Simulation summary

Task: estimate the transition-state theory on r2SCAN+rVV10 result for the reaction [C4H10O3P]H* + HfCl4 → [C4H10O3P]HfCl3* + HCl at a full inhibitor layer of butylphosphonic acid (bound by BuPO3H2 → PC4H10O3* + ½ H2; 5.7 per nm²) on clean (0001) facet of Ru (cell footprint 1.57 nm², gas pressure set to 10 Pa) (remark: not checked against measurements; a higher saddle may lie on the way; an unconfirmed saddle; the reference layer relaxed to a lower form; with estimated vibrations).
Answer: Arrhenius activation energy referenced to the adsorbed state at 250 °C 1.57 eV, log10(ν / s⁻¹) of the reaction out of the adsorbed state at 250 °C 12.0, log10 k_fwd (k_fwd in s⁻¹, adsorbed reactant) at 250 °C -3.1 and log10 of the fraction of impinging molecules that react at 250 °C -18.3

Q: What does transition-state theory on optB88-vdW//r2SCAN+rVV10 give for the reaction tBuCOOH → O2CtBu* + H* (by O-H scission, opening one of the surface's Si-N bonds; tBuCOOH = pivalic acid) on non-crystalline Si3N4 with 4.3 surface NH2 and 4.3 surface NH per square nanometer (cell footprint 1.16 nm², gas pressure set to 10 Pa) (remark: r2SCAN+rVV10 missed its lab check on sticking probabilities; its edge-sharing tetrahedra may be unusually reactive; one patch of a glass that a learned potential made; the slab has a lower form)?
A: The Arrhenius activation energy referenced to the adsorbed state at 250 °C is 0.48 eV, the log10 k_fwd (k_fwd in s⁻¹, adsorbed reactant) at 250 °C is 7.7, the log10 of the reverse rate constant in s⁻¹ at 250 °C is 4.7 and the log10 of the forward rate per site in s⁻¹ at 250 °C, ignoring the reverse reaction is 4.1.

Q: What does transition-state theory on optB88-vdW//r2SCAN+rVV10 give for the reaction O-H* + RuCp2 → O-Ru(C5H5)* + CpH (RuCp2 = bis(cyclopentadienyl)ruthenium) on OH-terminated amorphous SiO2 (4.1 OH nm⁻²) (cell footprint 1.45 nm², gas pressure set to 10 Pa) (remark: r2SCAN+rVV10 missed its lab check on sticking probabilities; one patch of a glass that a learned potential made; the adsorbed and transition states count from slightly different forms of the surface; the reference surface relaxed to a lower form; the slab has a lower form)?
A: The Arrhenius activation energy referenced to the adsorbed state at 250 °C is 1.34 eV and the log10 k_fwd (k_fwd in s⁻¹, adsorbed reactant) at 250 °C is -1.0.

Task: estimate the transition-state theory on r2SCAN+rVV10 result for the reaction [C6H6N]* + Mo(MeCp)(CO)2(NO) → [C6H6N]Mo(MeCp)(CO)(NO)* + CO (Mo(MeCp)(CO)2(NO) = dicarbonyl(methylcyclopentadienyl)(nitrosyl)molybdenum) at a full inhibitor layer of aniline (bound by aniline + OH* → C6H6N* + H2O; 4.5 per nm²), less one molecule per cell, on OH-terminated amorphous Al2O3 (7.2 OH nm⁻²) (cell footprint 1.11 nm², gas pressure set to 10 Pa) (remark: not checked against measurements; an unconfirmed saddle; one patch of a glass that a learned potential made; the slab has a lower form; with estimated vibrations).
Answer: Arrhenius activation energy referenced to the adsorbed state at 250 °C 2.12 eV, log10(ν / s⁻¹) of the reaction out of the adsorbed state at 250 °C 11.3, log10 k_fwd (k_fwd in s⁻¹, adsorbed reactant) at 250 °C -9.1, log10 of the reverse rate constant in s⁻¹ at 250 °C 2.0 and log10 of the fraction of impinging molecules that react at 250 °C -21.9

Q: What does transition-state theory on rev-vdW-DF2//r2SCAN+rVV10 give for the reaction MoCl5 → MoCl4* + Cl* at a full inhibitor layer of butyltrihydroxysilane (bound by Si(nBu)(OH)3 → SiC4H11O3* + ½ H2; 5.6 per nm²) on bare TiN(100) (1.78 nm² cell, gas at 10 Pa) (remark: not checked against measurements; a surface atom is drawn up, over an unknown barrier; from a constrained structure, not a true saddle; its electronic state is in doubt; the adsorbed precursor is ionized, so this holds only at about one per cell; with estimated vibrations)?
A: The Arrhenius activation energy referenced to the adsorbed state at 400 °C is 5.61 eV and the log10 k_fwd (k_fwd in s⁻¹, adsorbed reactant) at 400 °C is -31.2.

Task: estimate the transition-state theory on HSE06-D3(BJ)//r2SCAN+rVV10 result for the reaction PH2(tBu) → PH(tBu)* + H* (opening one of the surface's Si-Si bonds; PH2(tBu) = (tert-butyl)phosphine) on H-terminated Si(100)-(2×1), one H per surface dimer atom (cell footprint 1.18 nm², gas pressure set to 10 Pa) (remark: r2SCAN+rVV10 missed its lab check on sticking probabilities).
Answer: Arrhenius activation energy referenced to the adsorbed state at 250 °C 1.04 eV, log10 k_fwd (k_fwd in s⁻¹, adsorbed reactant) at 250 °C 2.1, log10 of the reverse rate constant in s⁻¹ at 250 °C 1.1 and log10 of the forward rate per site in s⁻¹ at 250 °C, ignoring the reverse reaction -6.5

Q: What does transition-state theory on r2SCAN+rVV10 give for the reaction HfCl4 → HfCl3* + Cl* at a full inhibitor layer of pyridine (bound by pyridine → C5H4N* + ½ H2; 4.6 per nm²), less one molecule per cell, on clean (110) facet of Mo (cell footprint 1.54 nm², gas pressure set to 10 Pa) (remark: not checked against measurements; an unconfirmed saddle; the inhibitors move aside, over an unknown barrier; with estimated vibrations)?
A: The Arrhenius activation energy referenced to the adsorbed state at 250 °C is 0.68 eV, the log10(ν / s⁻¹) of the reaction out of the adsorbed state at 250 °C is 13.1, the log10 k_fwd (k_fwd in s⁻¹, adsorbed reactant) at 250 °C is 6.5, the log10 of the reverse rate constant in s⁻¹ at 250 °C is 10.8 and the log10 of the forward rate per site in s⁻¹ at 250 °C, ignoring the reverse reaction is 4.1.

Task: estimate the transition-state theory on rev-vdW-DF2//r2SCAN+rVV10 result for the reaction HfI4 → HfI3* + I* at a full inhibitor layer of trimethoxy(propyl)silane (bound by Si(nPr)(OMe)3 → SiC5H13O2* + CH2O* + ½ H2; 2.0 per nm²) on clean (110) facet of W (cell footprint 1.48 nm², gas pressure set to 10 Pa) (remark: not checked against measurements; from a constrained structure, not a true saddle; the inhibitors move aside, over an unknown barrier; with estimated vibrations).
Answer: Arrhenius activation energy referenced to the adsorbed state at 250 °C 0.38 eV, log10 k_fwd (k_fwd in s⁻¹, adsorbed reactant) at 250 °C 8.4, log10 of the reverse rate constant in s⁻¹ at 250 °C 5.5 and log10 of the forward rate per site in s⁻¹ at 250 °C, ignoring the reverse reaction -0.2

Q: What does transition-state theory on ωB97M-V//r2SCAN+rVV10 give for the reaction O-H* + Ru(tmm)(CO)3 → O-Ru(CO)3(tmm·H)* (Ru(tmm)(CO)3 = tricarbonyl(trimethylenemethane)ruthenium) at a full inhibitor layer of 3-hexyne (bound by hexyne + H* → C6H11*; 2.5 per nm²) on OH-terminated amorphous HfO2 (6.7 OH nm⁻²) (cell footprint 1.19 nm², gas pressure set to 10 Pa) (remark: not checked against measurements; one patch of a glass that a learned potential made; with estimated vibrations)?
A: The Arrhenius activation energy referenced to the adsorbed state at 250 °C is 2.66 eV, the log10 k_fwd (k_fwd in s⁻¹, adsorbed reactant) at 250 °C is -13.7, the log10 of the reverse rate constant in s⁻¹ at 250 °C is -2.2 and the log10 of the forward rate per site in s⁻¹ at 250 °C, ignoring the reverse reaction is -22.1.

Task: estimate the transition-state theory on optB88-vdW//r2SCAN+rVV10 result for the reaction Ru(EtCp)2 → C14H17Ru* + H* (by C-H scission; Ru(EtCp)2 = bis(ethylcyclopentadienyl)ruthenium) at a full inhibitor layer of 1-hexyne (bound by BuCCH → C6H9* + ½ H2; 6.1 per nm²) on clean (111) facet of Cu (cell footprint 1.48 nm², gas pressure set to 10 Pa) (remark: not checked against measurements; a surface atom is drawn up, over an unknown barrier; from a constrained structure, not a true saddle; with estimated vibrations).
Answer: Arrhenius activation energy referenced to the adsorbed state at 250 °C 4.23 eV, log10 k_fwd (k_fwd in s⁻¹, adsorbed reactant) at 250 °C -26.9 and log10 of the fraction of impinging molecules that react at 250 °C -40.8

Task: estimate the transition-state theory on r2SCAN+rVV10 result for the reaction HfCl4 → HfCl3* + Cl* at a full inhibitor layer of 3-hexyne (bound by hexyne → C6H9* + ½ H2; 3.4 per nm²), less one molecule per cell, on clean (0001) facet of Co (cell footprint 1.47 nm², gas pressure set to 10 Pa) (remark: not checked against measurements; from a constrained structure, not a true saddle; the top may be a constrained point on the way into the layer; with estimated vibrations).
Answer: Arrhenius activation energy referenced to the adsorbed state at 250 °C 0.08 eV, log10(ν / s⁻¹) of the reaction out of the adsorbed state at 250 °C 13.6, log10 k_fwd (k_fwd in s⁻¹, adsorbed reactant) at 250 °C 12.8, log10 of the reverse rate constant in s⁻¹ at 250 °C 10.5 and log10 of the forward rate per site in s⁻¹ at 250 °C, ignoring the reverse reaction 4.1

Q: What does transition-state theory on ωB97M-V//r2SCAN+rVV10 give for the reaction O-H* + MoO2Br2 → O-MoO2Br* + HBr on OH-terminated amorphous TiO2 (4.1 OH nm⁻²) (cell footprint 1.46 nm², gas pressure set to 10 Pa) (remark: r2SCAN+rVV10 missed its lab check on sticking probabilities; a higher saddle may lie on the way; a lower path may exist; one patch of a glass that a learned potential made)?
A: The Arrhenius activation energy referenced to the adsorbed state at 250 °C is 0.48 eV, the log10 k_fwd (k_fwd in s⁻¹, adsorbed reactant) at 250 °C is 8.6, the log10 of the reverse rate constant in s⁻¹ at 250 °C is 9.8 and the log10 of the fraction of impinging molecules that react at 250 °C is 0.0.

Task: estimate the transition-state theory on rev-vdW-DF2//r2SCAN+rVV10 result for the reaction OH* + Hacac → acac* + H2O (Hacac = acetylacetone (enol)) on OH-terminated amorphous Ta2O5 (4.7 OH nm⁻²) (cell footprint 1.27 nm², gas pressure set to 10 Pa) (remark: this method missed its lab check on sticking probabilities; one patch of a glass that a learned potential made; the slab has a lower form).
Answer: Arrhenius activation energy referenced to the adsorbed state at 250 °C 0.23 eV, log10 k_fwd (k_fwd in s⁻¹, adsorbed reactant) at 250 °C 10.5, log10 of the reverse rate constant in s⁻¹ at 250 °C 12.9 and log10 of the fraction of impinging molecules that react at 250 °C 0.0